Calculated properties

Task: estimate the RPBE result for the Σ83 [112̄]/(735) STGB of an fcc aluminum bicrystal (remark: the same calculation in r2SCAN missed its lab check).
Answer: grain boundary energy 0.507 J/m²

Q: What does DFT (r2SCAN) give for the twin boundary in MoP (WC-type, twin plane (224̄5)) (remark: not checked against measurements)?
A: The grain boundary energy is 1.899 J/m² and the excess volume per area is 0.29 Å.

Task: estimate the DFT-PBEsol result for the Σ19 (32-50)[0001] symmetric tilt grain boundary in hcp Ru (remark: the same calculation in r2SCAN missed its lab check; a lower structure may exist).
Answer: grain boundary energy 1.750 J/m²

Task: estimate the DFT (r2SCAN) result for the Σ51 (551)[1-10] symmetric tilt grain boundary in diamond-cubic Si (remark: not checked against measurements).
Answer: grain boundary energy 0.501 J/m² and excess volume per area 0.01 Å

Q: What does DFT (r2SCAN) give for the Σ73 (981)[-111] symmetric tilt grain boundary in bcc Mo (remark: this method missed its lab check)?
A: The grain boundary energy is 1.485 J/m² and the excess volume per area is 0.13 Å.

Task: estimate the RPBE result for the Σ67 (337)[1-10] symmetric tilt grain boundary in fcc Ir (remark: the same calculation in r2SCAN missed its lab check).
Answer: grain boundary energy 1.282 J/m²

Q: What does DFT-PBEsol give for the asymmetric 48.9° grain boundary (1 -4 0)/(-10 -2 7) (Σ51) in bcc Nb (remark: not checked against measurements; may depend on the cell's size)?
A: The grain boundary energy is 1.31 J/m².

Q: What does DFT-PBEsol give for the Σ3 ATGB with boundary planes (771) and (113) and tilt axis [11̄0] in cubic rock-salt MgO (remark: not checked against measurements)?
A: The grain boundary energy is 1.796 J/m².

Task: estimate the RPBE result for fcc Ag Σ3 (221̄)/(001) [11̄0] asymmetric tilt grain boundary (remark: the same calculation in r2SCAN missed its lab check).
Answer: grain boundary energy 0.291 J/m²

Task: estimate the DFT-PBEsol result for the Σ57 (445)[1-10] symmetric tilt grain boundary in CsCl-type IrAl (remark: not checked against measurements).
Answer: grain boundary energy 1.617 J/m²

Q: What does DFT-PBEsol give for the (011) twin boundary in C54 TiSi2 (with a the shortest axis and c the longest) (remark: not checked against measurements)?
A: The grain boundary energy is 0.376 J/m².

Task: estimate the DFT-PBEsol result for the Σ43 (335)[1-10] symmetric tilt grain boundary in fcc Au (remark: the same calculation in r2SCAN missed its lab check; a lower structure may exist).
Answer: grain boundary energy 0.399 J/m²

Task: estimate the DFT (r2SCAN) result for the Σ19 (532)[-111] symmetric tilt grain boundary in CsCl-type RuAl (remark: not checked against measurements).
Answer: grain boundary energy 1.484 J/m² and excess volume per area 0.22 Å

Q: What does RPBE give for the 45° (3̄ 0 1̄)/(5 3̄ 4) asymmetric grain boundary in C11b MoSi₂ (remark: not checked against measurements)?
A: The grain boundary energy is 1.84 J/m².

Task: estimate the DFT (r2SCAN) result for the Σ3 (111)[1-10] symmetric tilt grain boundary in diamond-cubic C (remark: not checked against measurements).
Answer: grain boundary energy 0.123 J/m² and excess volume per area 0.03 Å

Q: What does RPBE give for the BCC W asymmetric tilt GB (Σ3, GB planes (552)/(112), tilt axis [11̄0]) (remark: the same calculation in r2SCAN missed its lab check)?
A: The grain boundary energy is 2.151 J/m².

Task: estimate the RPBE result for the Σ33(441)[11̄0] symmetric tilt GB in bcc Ta (remark: the same calculation in r2SCAN missed its lab check; may depend on the cell's size).
Answer: grain boundary energy 1.207 J/m²

Q: What does DFT (r2SCAN) give for a (325̄1) twin in hexagonal close-packed hafnium (remark: this method missed its lab check)?
A: The grain boundary energy is 0.894 J/m² and the excess volume per area is 0.13 Å.

Task: estimate the DFT-PBEsol result for the Σ19 (331)[1-10] symmetric tilt grain boundary in rock-salt TaC (remark: not checked against measurements).
Answer: grain boundary energy 2.057 J/m²

Task: estimate the RPBE result for the Σ27 (115)[1-10] symmetric tilt grain boundary in fluorite CoSi2 (remark: not checked against measurements; may include another fault beside the boundary; a lower structure may exist).
Answer: grain boundary energy 0.837 J/m²

Task: estimate the DFT-PBEsol result for the Σ51 (117)[1-10] symmetric tilt grain boundary in CsCl-type RhAl (remark: not checked against measurements).
Answer: grain boundary energy 1.297 J/m²

Task: estimate the DFT-PBEsol result for m-ZrO₂ (021) twin boundary (remark: not checked against measurements; a lower structure may exist; may depend on the cell's size).
Answer: grain boundary energy 1.393 J/m²

Q: What does RPBE give for the Σ3 (221̄)/(001)[11̄0] ATGB of CsCl-type NiAl (remark: not checked against measurements)?
A: The grain boundary energy is 0.538 J/m².

Q: What does DFT-PBEsol give for the (21-31) twin boundary in hcp Os (remark: the same calculation in r2SCAN missed its lab check)?
A: The grain boundary energy is 2.480 J/m².